Simulation summary

## initially bare Mo(100), after adsorbing 2.5 Cl per nm², reaction 1/2 Cl2(g) → Cl(surface), 0.79 nm² cell
RPBE//r²SCAN+rVV10 results
remark: r2SCAN+rVV10 missed its lab check; r2SCAN+rVV10's magnetism here may be an artefact
coverage-averaged reaction energy, 0 → this coverage: -2.87 eV
average ΔE of reaction over the coverage range from 1.3 per nm² to the present coverage: -2.88 eV

## F occupying the oxygen site in a-InGaZnO4, at an O site originally bonded to Ga at 1.86 Å, Ga at 1.90 Å, Zn at 2.06 Å, In at 2.29 Å, Fermi level at the conduction band minimum, against ½F2 and ½O2
HISS results
remark: a learned potential made the glass; not checked against measurements; one site in one model; the ion has left its site, so it's more like an interstitial near a neutral vacancy
ΔEf (charge -1): 0.78 eV

## α-cristobalite SiO2(101) with 4.9 single silanols per nm², reaction O-SiMe2(NMe2)* + O → O-SiMe(NMe2)(CH2)* + OH (hydrogen abstraction by a radical; following O-H* + SiMe2(NMe2)2 → O-SiMe2(NMe2)* + HNMe2; the grafted Si is bonded to one O of the surface), 1.63 nm² cell
RPBE//r²SCAN+rVV10 results
remark: not checked against measurements
energy change on going from the separated reactants to the separated products: -0.05 eV
energy change from the separated reactants to the separated products, at the energetically preferred site found: -0.17 eV

## amorphous HfO2 with 6.7 OH per nm², reaction [C4H9O3P]H* + MoO2Cl2 → [C4H9O3P]MoOCl2(OH)* at a full inhibitor layer of butylphosphonic acid (bound by BuPO3H2 + OH* → PC4H10O3* + H2O; 3.3 per nm²), less one molecule per cell,, 1.19 nm² cell
optB88-vdW//r²SCAN+rVV10 results
remark: not checked against measurements; one patch of a glass that a learned potential made
ETS relative to the separated reactants: 0.31 eV
activation barrier relative to the adsorbed state: 1.38 eV
reaction energy before product desorption, relative to the separated reactants: -0.89 eV

## NH* → H* + N* on Ru(0001)
rev-vdW-DF2 results
remark: this method missed its lab check
reaction barrier measured from the adsorbed reactant: 1.07 eV

## diamond cubic Si [Fd-3m, No. 227], point defect Au_{Si}, charge +1, spin 1, about Cs symmetry, nucleus: Si with 4 Si at 2.35 to 2.36 Å, 5.91 Å from the atom with the most spin, mean of 3 alike
r²SCAN on HSE06 geometries results
remark: the ground state is unsure; the isotropic part lacks core polarization
isotropic hyperfine constant a(²⁹Si): -9.84 MHz
²⁹Si anisotropic hyperfine parameter b (with A∥ = a + 2b): -2.30 MHz

## gaseous toluene
ωB97M-V//ωB97X-D3(BJ) results
IE_v: 8.84 eV
adiabatic IE: 8.63 eV